First-principles data

crystal & symmetry & case & functional & remark & result \\
\hline
amorphous Ga-Zn oxide (Ga:Zn = 1:5) & - & O atom (bonded to 4 Zn; 3.70 Å from the defect) at interstitial H (charge -1; as a hydroxyl; nearest metals Zn at 2.3 Å, Zn at 2.3 Å, Zn at 2.4 Å, Zn at 2.4 Å and Zn at 2.5 Å) & LAK on r²SCAN geometries & such values missed their lab check; a learned potential made the glass; it may ionize in a larger cell; metals trap two of the electrons, and in HSE06 such forms are almost never as stable as charge +1; includes a lasting rearrangement of the glass & oxygen-17 quadrupolar coupling C_Q -3.41 MHz \\
GaSb & F-43m & recoiling Sb atom, bonded to 4 Ga, 144-atom cell at 0 K, kicked about 3° off [-1-1-1], 3° from pointing at a bonded neighbour, on a line that passes 0.1 Å from the Ga atom 2.6 Å ahead, one trajectory after a recoil of 8.29 eV & r2SCAN meta-GGA & not checked against measurements & maximum potential energy along the trajectory relative to the perfect crystal 6.35 eV \\